crystal & symmetry & expt. & method & remark & result \\
\hline
YScO3 & R3c & - & r²SCAN & - & volume 12.8 Å³/atom \\
tetragonal La$_{3}$CoC$_{3}$ & P4/mmm & - & GGA-PBEsol & - & density 6.51 g/cm³; energy above competing phases 360 meV/atom; states at Fermi level 0.81 per eV per atom \\
orthorhombic VPd$_{5}$ & Cmmm & - & GGA-PBEsol & - & volume 14.2 Å³/atom \\
tetragonal AgCuI$_{2}$ (114) & I-42d & - & r2SCAN+rVV10 & perhaps lowered by a distortion & surface energy 0.25 J/m2 \\
orthorhombic CoRuO$_{2}$(BO$_{3}$) & C222$_{1}$ & - & r2SCAN+U & - & net magnetic moment 0.00 μB/atom \\
TiTcO4 & I41md & - & r²SCAN & - & largest atomic moment 1.58 μB; magnetisation 0.00 T; lead of parallel spins over the best other order -99 meV per magnetic atom \\
rhombohedral ZnMn$_{2}$WO$_{6}$ & R3 & - & r2SCAN+U+rVV10 & - & formation energy -2.06 eV/atom \\
rhombohedral iron(III) fluoride & R-3c & - & r2SCAN+U & - & gain of a spin spiral over the lowest collinear order 0.0 meV per magnetic atom; share of a twist's cost that competing couplings take away 10 %; angle from collinear of the spiral's nearest spins that turn 0.00 °; twist of the spin spiral 0 ° per nm \\
monoclinic KTiCd$_{5}$ & P2$_{1}$/m & - & r²SCAN & - & largest atomic moment 0.78 μB; magnetisation 0.00 T; size of the spin polarisation at Fermi level 0.00 %; lead of parallel spins over the best other order -28 meV per magnetic atom \\
rhombohedral sulfur & R-3 & S (monoclinic, P21/c): formation enthalpy = 0.3 kJ/mol (298 K, calorimetry) & rev-vdW-DF2 & - & formation energy 0.01 eV/atom \\
triclinic CuZrSbO$_{5}$ & P1 & - & r2SCAN+rVV10 & the magnetic order is undecided & net magnetic moment 0.00 μB/atom \\
orthorhombic lithium metaborate & Pna2$_{1}$ & LiBO2 (P21/c): formation enthalpy = -246.7 kcal/mol (298 K) & PBE0 & - & formation energy -2.49 eV/atom \\
cubic WMoO$_{6}$ & Fm-3m & - & GGA-PBEsol & - & formation energy -2.03 eV/atom \\
monoclinic LaFe$_{3}$O$_{6}$ & C2 & - & r²SCAN & - & largest atomic moment 3.71 μB; magnetisation 0.00 T; lead of parallel spins over the best other order -262 meV per magnetic atom \\
rhombohedral AlGeSe & R-3m & - & HSE06 & - & theoretical band gap 1.30 eV \\
CrNi8Si2 & Immm & - & r²SCAN & - & bulk modulus 205 GPa \\